Computed values

ScInAl2S6 [R3], Ga substituting for Al (site 1 of 2), 1 in 8; DFT-r2SCAN; lattice parameter along the a axis: 6.306 Å; unit-cell parameter c: 16.97 Å; mean dopant–neighbour distance over the 6 closest atoms: 2.489 Å; change in average atomic volume: 0.376 %
(110)-oriented chalcopyrite AgInS2 surface, 6.3 Å thin film; DFT (LDA); IP: 5.99 eV